- C14 Laves phase Re2Lu: DFT (r2SCAN) incompressibility 228 GPa
- SnAuPdY (space group No. 216): DFT (r2SCAN) incompressibility 108 GPa
- AlZn2MgLa4 (space group No. 166): DFT (r2SCAN) incompressibility 43 GPa
- Co2NbScSb2 (space group No. 31): DFT (r2SCAN) incompressibility 142 GPa
- Al4Zn2Sr3 (space group No. 12): DFT (r2SCAN) incompressibility 42 GPa
- CrMgF5 (space group No. 14): r2SCAN+U incompressibility 55 GPa
- CoMnTi4 (space group No. 123): DFT (r2SCAN) incompressibility 111 GPa
- YbGa (space group Pm-3m): DFT (r2SCAN) incompressibility 55 GPa
- Sc6Rh2Al (space group Immm): DFT (r2SCAN) incompressibility 83 GPa
- CuAsO4 (space group C2/m): r2SCAN+rVV10 incompressibility 83 GPa
- InPt2SrSi (space group No. 129): DFT (r2SCAN) incompressibility 110 GPa
- AlPtFe (space group No. 63): DFT (r2SCAN) incompressibility 186 GPa